Calculated properties

amorphous HfOF2, ligand transfer F* + Hhfac → hfac* + HF, which hands hfac to a top Hf atom (originally bonded to 6 F), 1.39 nm² cell; r²SCAN+rVV10 (remark: one site of one small amorphous model); new O–Hf bond length in the product 2.09 Å
gas-phase reaction Al(CH3CH(CH3)O)(CH3)2 + Si(OCH3)(OSiH3)3 → Al(CH3CH(CH3)O)(CH3O)(CH3) + Si(CH3)(OSiH3)3, second reactant: a molecular model of a methoxy group; surface modeled: silica; transition-state theory with Eckart tunneling on r²SCAN-D4//ωB97X-D3(BJ) (remark: not checked against measurements); common logarithm of the high-pressure limiting rate coefficient in cm³ molecule⁻¹ s⁻¹ at 100 °C -22.3; common logarithm of the high-pressure limiting rate coefficient in cm³ molecule⁻¹ s⁻¹ at 200 °C -21.6; common logarithm of the high-pressure limiting rate coefficient in cm³ molecule⁻¹ s⁻¹ at 300 °C -21.1; common logarithm of the high-pressure limiting rate coefficient in cm³ molecule⁻¹ s⁻¹ at 400 °C -20.7
TiCl4 adsorbed on Ge(100)-(2×1) with one OH and one H per dimer, all OH on the same side of the row, coverage 0.78 per nm², intact; r²SCAN+rVV10; total Bader charge summed over the adsorbate atoms, net of nuclear charge -0.13 e; vacuum level shift ΔE_vac due to adsorption 0.68 eV
reaction of adsorbed AlF with adsorbed H to give adsorbed Al and adsorbed HF on the Al/Ir-terminated (110) surface of IrAl; optB88-vdW//rev-vdW-DF2 (remark: this method puts whole depositions too far uphill); energy of reaction with all species adsorbed separately 2.62 eV
α-aluminum(III) oxide, Hf replacing Al, net spin 0 μB at charge +1 and 1 μB at charge 0; HISS + one-dimensional multiphonon theory with HSE06 coupling (remark: such values missed their lab check badly, and real capture can be far faster); electron trapping cross-section at 300 K, direct multiphonon mechanism, trap charge +1 before capture 4e-15 cm²
gas-phase dissociative electron attachment e⁻ + GaCl2(NEtMe) → GaCl(NEtMe)⁻ + Cl; ωB97M-V//ωB97X-D3(BJ) (remark: not checked against measurements); E_th (thermochemical, 0 K) 1.95 eV
TiN(100) surface carrying 22.4 adsorbed fluorine atoms per nm², with no adsorbates beforehand, reaction 1/2 F2(g) → F(surface), 0.71 nm² cell; rev-vdW-DF2//r²SCAN+rVV10 (remark: not checked against measurements; a rebuilt layer, which a real surface needn't reach; the slab may be too thin); integral reaction energy at this coverage, averaged from zero coverage -3.68 eV; avg. reaction energy, initial coverage 16.8 nm⁻², final coverage as stated -3.70 eV
gaseous Rh(hfac)(CO)2, hfac: hexafluoroacetylacetonato; ωB97M-V//PBE0-D3(BJ); ground-state spin multiplicity (2S+1) 1
an adlayer of atomic I on Si-terminated IrSi(011) (axes b < a < c), 1.57 nm² cell; rev-vdW-DF2 (remark: lies above a mixture of thinner and denser layers in rev-vdW-DF2); surface work function at 8.3 adsorbates/nm² 4.99 eV; average net Bader charge on each adsorbate at 8.3 nm^-2 -0.19 e; surface work function at 8.9 adsorbates/nm² 4.94 eV; average net Bader charge on each adsorbate at 8.9 nm^-2 -0.17 e
hydrogenated amorphous silicon carbonitride (SiCN:H) with 39% H (modelled as Si36N22C28H54), reaction Si-C + H2S → Si-SH + H-C of one molecule with one Si-C bond, at one 1.92 Å bond picked for a low transition state, with the attacked Si bonded to 2 N and 2 C, and the leaving C to 1 H and 3 Si at angles of 93°, 102° and 146° to the bond; PBE0-D3(BJ) on r²SCAN+rVV10 geometries (remark: not checked against measurements; the glass is a bond-switching model); reactant complex energy with respect to the isolated molecule and the empty glass -0.51 eV
the Pd3Si-terminated Fe2P-type Pd2Si(0001) / 7 atomic planes of N-terminated rock-salt TiN(111) / Pd3Si-terminated Fe2P-type Pd2Si(0001) junction, listed from the bottom up, matched at 3:13:3 surface cells, strained by up to 2.6%, each crystal's close-packed rows turned from the last one's by 7° then 7°, the two leads twinned; LAK + Landauer transport (remark: the same calculation in r2SCAN missed its lab check on sharp joins of pure metals; an idealized interface); ASR (area-specific resistance) 7.43 fΩ m²; ⟨R⟩, average electron reflection probability 78.5 %; Landauer G/A 0.1056 ×10¹⁵ S/m²
isolated Sn atom dissolved in sp²-bonded a-BN, charge +1, mean over cells; DFT (r2SCAN) (remark: not checked against measurements; the glass is a bond-switching model; a lower path may be missing; may be too low, as a lower state was found; charge or spin leaves the guest in some cells); barrier to diffuse 10 Å from its lowest-energy site 3.34 eV
AlCl3/Cu(111) adsorption system; r²SCAN+rVV10//rev-vdW-DF2 (remark: the same calculation in rev-vdW-DF2 missed its lab check); adsorption energy (negative values indicate binding) -1.68 eV; ΔE_f (vs. Al(s), HCl(g), H2(g)) -4.80 eV
clean Ru(0001) surface, tetrakis(ethylmethylamido)hafnium adsorbed on a full inhibitor layer of pyridine (bound by pyridine → pyridine*; 2.5 per nm²), 1.57 nm² cell; optB88-vdW//r²SCAN+rVV10 (remark: not checked against measurements; the inhibitors move aside, over an unknown barrier); molecular adsorption energy (negative if bound) -0.74 eV
H⁻ production by DEA to gas-phase CH2F2 with CHF2 as the neutral fragment; ωB97M-V//ωB97X-D3(BJ) (remark: not checked against measurements); E_th (thermochemical, 0 K) 3.53 eV
clean Co(0001) surface, C atom (bonded to 3 H and C) of intact adsorbed EtOH, coverage 1.19 per nm²; r²SCAN on r²SCAN+rVV10 geometries (remark: the hole is probably overscreened in this small cell); Bader charge on C in the core-hole state, including the charge of the hole -1.12 e; extra electrons in the adsorbate's Bader volumes with the core hole relative to the ground state (overestimate of charge transfer) 0.33
the gas-phase oxidative addition Mo(CO)5 + CH3CH2I → Mo(C2H5)I(CO)5; PBE0-D3(BJ)//ωB97X-D3(BJ) (remark: the same calculation in ωB97M-V missed its lab check on transition metals' reaction enthalpies; a species has a lower, rearranged form); enthalpy of reaction at 298 K -34.4 kJ mol⁻¹
SF6(ads) on Si0.5Ge0.5(100)-(2×1)-H, with two H per dimer, one on each atom, coverage 0.82 per nm², reacted: split into SF4 (unbound) and 2 × F (on Si), 2 S-F bonds opened; ωB97M-V//r²SCAN+rVV10 (remark: not checked against measurements; one random arrangement of the alloy; other products may be lower); reactive adsorption energy E_ads vs. gas-phase adsorbate (more negative = stronger binding) -3.94 eV
rhombohedral ZnInGaO4 (IGZO) (R3m, #160), As replacing In, ordered model, neutral; DFT (PBEsol); 5th to 6th shortest As–O interatomic distance 2.21 Å; radial spring constant between arsenic and the 5th to 6th closest oxygen atoms -0.3 eV/Å²
elementary step CCHCHCHCHC* + * → CHCHCHCHC* + C* on Ir(111); r²SCAN+rVV10//rev-vdW-DF2 (remark: not checked against measurements); energy of reaction with all species adsorbed separately 0.00 eV
Al0.67Sc0.33N (wurtzite), Ga content 16.7% of cation sites, (0001) film at 0% biaxial strain, one quasi-random Al24Sc16Ga8N48 cell, uniform polarization reversal through the layered hexagonal structure; r²SCAN+rVV10 (remark: not checked against measurements); polarization reversal barrier 266.5 meV per formula unit; total energy change on polarization reversal with the dopant configuration frozen 2.0 meV per formula unit
ε1-tricopper germanide (Pmmn, #59), r2SCAN structure, axes a < c < b; r²SCAN with spin–orbit coupling + Boltzmann transport with a constant relaxation time (remark: the same calculation in r2SCAN missed its lab check on Hall coefficients for a constant mean free path); ordinary low-field Hall coefficient R_H for B ∥ a at 295 K (negative for electrons) 1.40 ×10⁻¹⁰ m³/C; low-field ordinary Hall constant at 295 K for a field applied along the b direction (positive if hole-like) 0.498 ×10⁻¹⁰ m³/C; ordinary weak-field Hall coefficient at 295 K with the field along the c axis (negative for electron-like carriers) 1.07 ×10⁻¹⁰ m³/C; direction-averaged ordinary low-field Hall coefficient R_H at 295 K (negative for electrons) 0.990 ×10⁻¹⁰ m³/C
bixbyite diindium trioxide (Ia-3, #206), Ga–vacancy complex (Ga_In–Va_In), charge 0, spin 1/2, on the In site with 6 O at a mean 2.19 Å and the In site with 6 O at a mean 2.19 Å, about C1 symmetry, nucleus: O with 4 In at 2.17 to 2.23 Å, 3.6 Å from the atom with the most spin; hybrid DFT (HSE06); ¹⁷O isotropic hyperfine coupling constant -5.13 MHz; electron–nuclear dipolar coupling constant T for ¹⁷O (A∥ = A_iso + 2T) -3.33 MHz; ¹⁷O quadrupole coupling constant -1.11 MHz; η_Q 0.63; Voronoi spin population of the atom 0.017 electrons; spin-up minus spin-down s occupation in the atom's PAW sphere 0.001 electrons
AlMe3 adsorbed on Si(111) with one F on each top Si atom, coverage 0.87 per nm², intact; r²SCAN+rVV10 (remark: not checked against measurements; an idealized termination; counts from the monomer, though the vapour can be largely dimers); E_ads (negative for stable adsorption) -0.38 eV